Simulation summary

We ran r2SCAN on W3Ta8Mo [Immm] (at 8 GPa) and found that its distance from tungsten to the furthest atom in its first coordination sphere is 2.809 Å and its relative change in volume ΔV/V0 is -3.131 %.